* Nb6BiTe [P4/nmm]: r2SCAN meta-GGA calculated density 8.68 g cm⁻³, E_hull (compound itself excluded from the hull) 18 meV/atom, cohesive energy 5.50 eV/atom, DOS at the Fermi level 0.72 per eV per atom
* CsY5Ni4Bi4Te2 [P-3m1]: r2SCAN+rVV10 incompressibility 60 GPa
* Na2Ca(O2)2 [P21/c]: HSE06 hybrid DFT magnetic moment 0.00 Bohr magnetons per atom
* Ba2La2Sb3 [I-4]: r2SCAN meta-GGA calculated energy gap 0.00 eV
* Sc2Fe3Al [P63/mmc], (21-30) face: r2SCAN meta-GGA workfunction 3.65 eV
* La3Ge2 [R-3]: r2SCAN meta-GGA mean atomic volume 30.8 A^3/atom
* V5O9 [C2/m]: r2SCAN meta-GGA calculated density 4.33 g cm⁻³, E_hull (compound itself excluded from the hull) 149 meV/atom, cohesive energy 6.02 eV/atom
* Ta2PtS6 [P-3m1]: r2SCAN meta-GGA formation energy from the elements -0.93 eV/atom
* LiCd2Zn2AlS6 [P1]: r2SCAN+rVV10 formation energy from the elements -1.06 eV/atom
* cubic CuIr2S4, (100) face: the study of adsorption in HSE06+D4 (starting from r2SCAN+rVV10's structures) H adsorption energy (HSE06+D4) -1.13 eV
* Th3Co3Sb4 [I-43d]: r2SCAN+rVV10 magnetic moment 0.30 Bohr magnetons per atom
* Cu9O8(O2) [P-1]: r2SCAN+U+rVV10 modulus of rigidity (G) 32 GPa, E-modulus 88 GPa
* ordered In0.5Ga0.5N [Pmc21], (010) face: r2SCAN+rVV10 surface energy 1.84 J m-2
* 1T-CrTe2, (0001) face: r2SCAN+rVV10 surface energy 0.27 J m-2
* CsRbNi12In14 [R3m]: r2SCAN+rVV10 incompressibility 47 GPa
* Y11AuGa20O48 [C2]: r2SCANh calculated Eg^dir 2.90 eV, calculated density 5.98 g cm⁻³, E_hull (compound itself excluded from the hull) 25 meV/atom
* Pd5Tl3 [C2/c], (010) face: r2SCAN meta-GGA surface energy 1.01 J m-2
* CdBe4Te5 [P21], (20-1) surface: r2SCAN+rVV10 ionisation energy 5.53 eV
* Cs2CuGaBi2 [P42/m], elements: metals: r2SCAN meta-GGA (remark: another defect is cheaper) minimum site-exchange energy of two unlike atoms 1.04 eV
* Sr5Nb2O10 [Pc]: r2SCAN+rVV10 formation energy from the elements -3.19 eV/atom
* ScMoO3 [R-3]: r2SCAN+U mean atomic volume 11.9 A^3/atom
* CuTaW3S8 [P63/mmc], face: (0 0 1): r2SCAN meta-GGA area-averaged γ of the equilibrium crystal shape (ECS) 0.46 J m-2, percentage of total facet area from the dominant form in the equilibrium morphology 64 %, equilibrium morphology flatness 5.45, particle elongation (Gibbs–Wulff construction) 1, Wulff shape sphericity Ψ 0.60, formation energy of a 5-nanometer particle -0.779 eV/atom
* LiTi4S8 [F-43m]: r2SCAN meta-GGA incompressibility 60 GPa
* NaTi6B10Sb2 [P-3m1]: r2SCAN+rVV10 calculated energy gap 0.00 eV
* Sc5Hf3N8 [R-3m]: r2SCAN meta-GGA calculated density 7.92 g cm⁻³, E_hull (compound itself excluded from the hull) -7 meV/atom, cohesive energy 7.00 eV/atom, DOS at the Fermi level 0.20 per eV per atom
* Li4CaCr3O12 [I-4]: r2SCAN meta-GGA calculated energy gap 2.92 eV
* MoFeAs2 [P21/m]: r2SCAN meta-GGA modulus of rigidity (G) 81 GPa, E-modulus 199 GPa
* Mn7O8 [Fm-3m]: r2SCAN+U (remark: the magnetic order is undecided) magnetic moment 0.20 Bohr magnetons per atom
* Hf [P6/mmm], (11-21) face: r2SCAN meta-GGA surface energy 2.12 J m-2
* AcGaAs2 [Pnma]: HSE06 hybrid DFT calculated energy gap 1.00 eV
* TlFe(CO3)(SeO3) [P31c], (0001) face: r2SCAN+U+rVV10 (remark: may be polar) surface energy 0.43 J m-2
* CsAg2VSe4 [Ama2]: r2SCAN+rVV10 calculated Eg^dir 1.12 eV